{"compound": "ordered In0.5Al0.5P0.25Sb0.75", "space_group": "Cm", "method": "DFT (r2SCAN)", "hole mass (harmonic mean over directions) [m_e]": 0.157}
{"compound": "AgHS", "space_group": "Aem2", "method": "r2SCAN+D3(BJ)", "remark": "doubtful", "hole mass (harmonic mean over directions) [m_e]": 0.511}